Calculated properties

| Compound | System | Method | Remark | Result |
|---|---|---|---|---|
| amorphous SiO2 surface with an OH density of 4.1 nm⁻² | reaction O-H* + SiH2(NEt2)2 → O-SiH2(NEt2)* + HNEt2 (first ligand exchange), 1.45 nm² surface cell | r2SCAN+rVV10 | this method missed its lab check on barriers; a higher saddle may lie on the way; one patch of a glass that a learned potential made | E_a from the adsorbed state 0.17 eV; transition state energy with respect to the isolated reactants -1.02 eV; maximum uphill energy along the full pathway through desorption, from any state to any later one 0.17 eV |
| Si(111), with one H on each top Si atom | reaction Si-H* + SiH2(NEt2)2 → Si-SiH2(NEt2)* + HNEt2 (ligand exchange on a hydrogen-ended surface), 1.15 nm² cell | HSE06-D3(BJ)//r2SCAN+rVV10 with a ωB97M-V cluster correction | not checked against measurements | activation energy E_a measured from the adsorbed state 1.15 eV; E_TS relative to the separated reactants 0.46 eV; E(TS) − E(adsorbed products) 0.65 eV; maximum rise in energy from any state to a later one on the full reaction and desorption profile 1.15 eV |